{"compound": "Ba4Pt4Ga6SnPb", "space_group": "P1, No. 1", "method": "r2SCAN", "heat of formation [eV per atom]": -0.77}
{"compound": "TiRhAs(110) surface", "space_group": "F-43m, No. 216", "system": "10.3 Å thick film", "method": "r2SCAN", "average nearest-neighbor distance [Å]": 2.470, "geometric slab thickness excluding atomic radii [Å]": 8.501, "shortest interatomic distance [Å]": 2.408}
{"compound": "Y3PdNiCuAl3", "space_group": "P3, No. 143", "system": "neutral Y vacancy defect, supercell of 27 atoms", "method": "r2SCAN", "mean outward displacement of first-shell atoms from the defect site [Å]": -0.044, "greatest distance moved by any host atom [Å]": 0.121}
{"compound": "Hf2TaMoSi2", "space_group": "Pmc21", "system": "(110) surface, 9.7 Å film", "method": "r2SCAN", "near-Fermi-level density of states (DOS, window half-width ≈ 0.2 eV) [states/eV per atom]": 0.584}
{"compound": "Sc2Pd3Al", "space_group": "P-3m1, No. 164", "system": "neutral antisite Sc on the Pd sublattice (next to 3 Al, 6 Pd and 5 Sc), supercell of 48 atoms", "method": "HSEsol", "near-Fermi-level density of states (DOS, window half-width ≈ 0.4 eV) [states/eV per atom]": 0.438}
{"compound": "RhSbO4(100) surface", "space_group": "I4_1md, No. 109", "system": "9.8 Å thick film", "method": "r2SCAN", "average nearest-neighbor distance [Å]": 1.973, "geometric slab thickness excluding atomic radii [Å]": 9.078, "shortest interatomic distance [Å]": 1.925}
{"compound": "InAl3AsSb3", "space_group": "P1", "system": "S substituting for As, 1 in 4", "method": "HSE06", "substitution energy [eV]": 0.64}
{"compound": "Nb3Mo3PtAl", "space_group": "R3, No. 146", "method": "r2SCAN", "near-Fermi-level density of states (DOS, window half-width ≈ 0.4 eV) [states/eV per atom]": 1.020}
{"compound": "ZrTaC", "space_group": "C2/m", "system": "(110) surface, 12.1 Å film", "method": "HSE06", "remark": "doubtful: it includes the strain energy of another functional's geometry", "E_surf [J/m^2]": 2.93}
{"compound": "CaTl2PbBr6", "space_group": "R3, No. 146", "method": "LDA", "remark": "doubtful", "conduction-band effective mass [m_0]": 1.05}
{"compound": "Fe2Co2Ni(11-20) surface", "space_group": "R3m, No. 160", "system": "4.9 Å thick film", "method": "PBEsol", "calculated E_gap [eV]": 0.00}
{"compound": "U2Ru2Sn(100) surface", "space_group": "P4/mbm, No. 127", "system": "3.7 Å thick film", "method": "MACE-MPA-0 (machine-learned potential)", "E_surf [J/m^2]": 1.50}